When an O atom (bonded to 2 Si at 1.60 to 1.61 Å with an angle of 130°; 5.0 Å from the defect's centre; 1.5 Å into the amorphous SiO2 from the interface) at an O vacancy (charge 0; 5.1 Å into the amorphous SiO2 from the interface) in a stack of SiO2 film on Si3N4 is calculated with PBEsol ΔSCF on HSE06 geometries (remark: atoms' shifts narrowly missed their lab check; one small model of the interface), the ΔBE(O 1s) vs. the interior mean of defect-free amorphous SiO2 is -0.17 eV, the oxygen 1s chemical shift excluding final-state screening, referred to the average photoemission line inside the amorphous SiO2 film without the defect is -0.03 eV and the O 1s CLS, screening part (ref. mean line inside defect-free a-SiO2) is -0.14 eV.